At the DFT (PBEsol) level, hcp-Ru STGB (11-21)[1-100] with Cl solute (1 solute atom per 0.84 nm²) (remark: only its sign in r2SCAN was checked against measurements) shows a Rice-Wang change in work of separation per solute atom, solute at its most stable site on either fracture surface (negative if embrittling) of -5.26 eV.
At the RPBE on r²SCAN geometries level, silicon diffusing interstitially in niobium [Im-3m] (remark: not checked against measurements; activation energies built on it missed their lab check) shows a 3D migration barrier of 0.28 eV.